DFT results

## triclinic NiCo₃O₇ in P1̄
r2SCAN results
magnetic moment: 0.1 μB/atom

## Mg2GeS3 in P21/c
HSE06+D3 results
magnetic moment: 0.0 μB/atom

## ReB2-type RuB2 in P63/mmc
HSE06+D3 results
magnetic moment: 0.0 μB/atom

## Tl5SrTiVS8 in P21212
r²SCAN+rVV10 results
magnetic moment: 0.0 μB/atom

## Sc3Ga4O10 in R-3m
r2SCAN results
magnetic moment: 0.0 μB/atom

## Li2CaSiTe4 in I-42m
r²SCAN+rVV10 results
magnetic moment: 0.0 μB/atom

## cubic stannous tungstate in P2₁3
r²SCAN+U results
magnetic moment: 0.0 μB/atom

## Nb4C3O2 in R-3m
r2SCAN results
magnetic moment: 0.0 μB/atom